HfSc2S4 [Cmmm] | SevenNet-0 (machine-learned potential) | bulk modulus: 68 GPa
NiIr2Ba [R-3m] | DFT (PBEsol) | bulk modulus: 110 GPa
Cu3Ag2 [R-3m] | DFT (PBEsol) | bulk modulus: 125 GPa
PdV5 [Cmmm] | PET-MAD-S 1.6 (machine-learned potential) | bulk modulus: 170 GPa
Al2Ga2P3Sb [P3m1] | GFN1-xTB (tight binding) | bulk modulus: 67 GPa
TiCdSeO6 [P312] | DFT (PBEsol) | bulk modulus: 130 GPa
SrBaRb2I6 [R3] | DFT (PBEsol) | bulk modulus: 13 GPa
Sb2Te5 [C2/m] | MACE-MPA-0+D3(BJ) (machine-learned potential) (remark: doubtful: it relaxed to a cell whose proportions differ from the given one's by over 8%) | bulk modulus: 23 GPa
ZrPd2Ga [P63/mmc] | MACE-MPA-0 (machine-learned potential) | bulk modulus: 143 GPa
AlTl2H5 [P4/mmm] | DFT (PBEsol) | bulk modulus: 27 GPa
YZnGa5 [P4/mmm] | SevenNet-0 (machine-learned potential) | bulk modulus: 54 GPa
ScInAg2O4 [P-3m1] | MACE-MPA-0+D3(BJ) (machine-learned potential) | bulk modulus: 113 GPa
Zn3Hg2CdSe6 [P3m1] | DFT (PBEsol) | bulk modulus: 56 GPa
GaZn3N4 [P-43m] | DFT (PBEsol) | bulk modulus: 156 GPa
Al3IrLa [I4mm] | DFT (r2SCAN) | bulk modulus: 97 GPa
AlCoRuHf [F-43m] | DFT (LDA) | bulk modulus: 217 GPa
Ti4C2GeCd [P-6m2] | SevenNet-l3i5 (machine-learned potential) | bulk modulus: 113 GPa
SnCdAg2SSe3 [Cm] | DFT (PBEsol) | bulk modulus: 55 GPa
Cu2AgAsTe4 [I-42m] | hybrid DFT (HSE06) | bulk modulus: 49 GPa
AlSc4Mg3 [P4/mmm] | MACE-MPA-0 (machine-learned potential) | bulk modulus: 57 GPa
Be2SeTe [I-42d] | DFT (LDA) | bulk modulus: 73 GPa
Al2Ga3TlSb6 [P3m1] | DFT (PBEsol) | bulk modulus: 49 GPa
VWC2 [Pmm2] | HISS | bulk modulus: 376 GPa
Ga2Ag2CaSr [P-3m1] | optPBE-vdW | bulk modulus: 43 GPa